Calculated properties

When InTi$_3$ (Pm$\bar{3}$n, cubic) is calculated with PBEsol+DMFT, the maximum dynamically screened moment of a d shell in the paramagnetic state is 0.285 μB and the instantaneous d-shell moment (maximum over sites) is 1.687 μB.

When a gold-on-iron substitution in PtFe$_3$Hf$_2$ (P6$_3$/mmc, hexagonal) (site fraction 1/18) is calculated with PBEsol+DMFT, the maximum dynamically screened moment of a d shell in the paramagnetic state is 0.942 μB and the instantaneous d-shell moment (maximum over sites) is 2.010 μB.

We ran PBEsol+DMFT on W substituting for Mo in Mg2Mo3O8 (P63mc) (1 in 6) (remark: doubtful: a label or description may not fit the structure that was computed) and found that its maximum dynamically screened moment of a d shell in the paramagnetic state is 0.027 μB and its instantaneous d-shell moment (maximum over sites) is 1.579 μB.

We ran PBEsol+DMFT on VZrI$_6$ (P$\bar{3}$1m, trigonal) (remark: not the ground state) and found that its maximum dynamically screened moment of a d shell in the paramagnetic state is 3.003 μB and its instantaneous d-shell moment (maximum over sites) is 3.146 μB.

We ran PBEsol+DMFT on a tantalum-on-manganese substitution in L10 MnPt (site fraction 1/16) and found that its maximum dynamically screened moment of a d shell in the paramagnetic state is 3.796 μB and its instantaneous d-shell moment (maximum over sites) is 3.918 μB.

We ran PBEsol+DMFT on VPt2Pd (P4/mmm) and found that its maximum dynamically screened moment of a d shell in the paramagnetic state is 1.315 μB and its instantaneous d-shell moment (maximum over sites) is 2.204 μB.

When a sulfur-on-phosphorus substitution (4-fold site) in Pt$_7$MnSr$_2$P$_3$ (F222, orthorhombic) (site fraction 1/6) is calculated with PBEsol+DMFT, the maximum dynamically screened moment of a d shell in the paramagnetic state is 4.170 μB and the instantaneous d-shell moment (maximum over sites) is 4.239 μB.

We ran PBEsol+DMFT on Fe$_3$MnHf$_4$ (P4/mmm, tetragonal) and found that its maximum dynamically screened moment of a d shell in the paramagnetic state is 0.519 μB, its instantaneous d-shell moment (maximum over sites) is 1.895 μB and its m*/m$_{band}$ is 1.439.

We ran PBEsol+DMFT on VSnSe4 (C2/m) and found that its maximum dynamically screened moment of a d shell in the paramagnetic state is 0.914 μB, its instantaneous d-shell moment (maximum over sites) is 1.999 μB and its m*/m$_{band}$ is 1.694.

We ran PBEsol+DMFT on PdTiSi (Pnma, orthorhombic) and found that its maximum dynamically screened moment of a d shell in the paramagnetic state is 0.076 μB and its instantaneous d-shell moment (maximum over sites) is 1.630 μB.

We ran PBEsol+DMFT on RhZrSb (F$\bar{4}$3m, cubic) and found that its maximum dynamically screened moment of a d shell in the paramagnetic state is 0.016 μB and its instantaneous d-shell moment (maximum over sites) is 1.169 μB.

When Rh$_3$Mn$_2$Sb(11$\bar{2}$0) surface (P$\bar{3}$m1, trigonal) (8.7 Å slab) is calculated with PBEsol+DMFT, the maximum dynamically screened moment of a d shell in the paramagnetic state is 4.147 μB and the instantaneous d-shell moment (maximum over sites) is 4.222 μB.

We ran PBEsol+DMFT on a bismuth-on-antimony substitution (next to 3 Cr and 3 Fe) in Fe$_3$CrSb$_4$ (P$\bar{3}$m1, trigonal) (site fraction 1/16) and found that its maximum dynamically screened moment of a d shell in the paramagnetic state is 3.527 μB and its instantaneous d-shell moment (maximum over sites) is 3.748 μB.

When Ni$_3$ErSi$_2$ (P6/mmm, hexagonal) is calculated with PBEsol+DMFT, the maximum dynamically screened moment of a d shell in the paramagnetic state is 0.081 μB, the instantaneous d-shell moment (maximum over sites) is 1.003 μB and the m*/m$_{band}$ is 1.205.

When Cl substituting for N in Co4N (Pm-3m) (1 in 8) is calculated with PBEsol+DMFT, the maximum dynamically screened moment of a d shell in the paramagnetic state is 1.629 μB and the instantaneous d-shell moment (maximum over sites) is 1.896 μB.

When Sr substituting for Ba (10-fold site) in Ba2V3O9 (P21) (1 in 4) is calculated with PBEsol+DMFT, the maximum dynamically screened moment of a d shell in the paramagnetic state is 0.993 μB and the instantaneous d-shell moment (maximum over sites) is 1.578 μB.

We ran PBEsol+DMFT on a platinum-on-nickel substitution in Ga$_2$NiCo$_2$IrMn$_2$ (P$\bar{4}$m2, tetragonal) (site fraction 1/4) and found that its maximum dynamically screened moment of a d shell in the paramagnetic state is 3.481 μB and its instantaneous d-shell moment (maximum over sites) is 3.656 μB.

We ran PBEsol+DMFT on a sheet of TiVSn2S8 (P2/m) (2 layers) and found that its maximum dynamically screened moment of a d shell in the paramagnetic state is 0.862 μB, its instantaneous d-shell moment (maximum over sites) is 1.867 μB and its m*/m$_{band}$ is 1.687.

We ran PBEsol+DMFT on CoCr$_2$C (Pnma, orthorhombic) and found that its maximum dynamically screened moment of a d shell in the paramagnetic state is 0.223 μB, its instantaneous d-shell moment (maximum over sites) is 1.944 μB and its m*/m$_{band}$ is 1.332.

We ran PBEsol+DMFT on Co2Au10InSn3 (Cm) and found that its maximum dynamically screened moment of a d shell in the paramagnetic state is 1.054 μB, its instantaneous d-shell moment (maximum over sites) is 1.638 μB and its m*/m$_{band}$ is 2.341.

When a tungsten-on-titanium substitution in CoFeTi$_2$Sb$_2$ (P$\bar{4}$m2, tetragonal) (site fraction 1/8) is calculated with PBEsol+DMFT, the maximum dynamically screened moment of a d shell in the paramagnetic state is 0.464 μB and the instantaneous d-shell moment (maximum over sites) is 1.722 μB.

When a neutral Co-on-Pt antisite in PdPtCo2Ge2 (P4mm) (24-atom cell) is calculated with PBEsol+DMFT, the maximum dynamically screened moment of a d shell in the paramagnetic state is 0.698 μB and the instantaneous d-shell moment (maximum over sites) is 1.521 μB.

We ran PBEsol+DMFT on a neutral iridium vacancy (site 1 of 5) in ordered Hf$_{0.75}$Ti$_{0.25}$Ir$_3$ (P4/mmm, tetragonal) (supercell size: 32 atoms) and found that its maximum dynamically screened moment of a d shell in the paramagnetic state is 0.041 μB and its instantaneous d-shell moment (maximum over sites) is 1.562 μB.

When Co$_3$ZrSc$_2$ (P4/mmm, tetragonal) is calculated with PBEsol+DMFT, the maximum dynamically screened moment of a d shell in the paramagnetic state is 0.366 μB and the instantaneous d-shell moment (maximum over sites) is 1.468 μB.